r2SCAN+rVV10 run on methylated a-SiO2 (SiOCH model) with 2.8 Si-CH3 and 1.4 OH per nm², MoCl5 adsorbed on a full inhibitor layer of butylphosphonic acid (bound by BuPO3H2 + OH* → PC4H10O3* + H2O; 0.7 per nm²), 1.45 nm² surface unit cell (remark: one patch of a glass that a learned potential made; the slab may have a lower form) finished: closest approach of the molecule's Cl to any inhibitor H atom = 2.16 Å, closest approach of the molecule's Mo to any inhibitor O atom = 2.08 Å, Δz of the precursor's Mo from the undisturbed layer's top heavy atom, positive above it = 1.6 Å, sum of the Bader net atomic charges over the adsorbed molecule = -0.14 e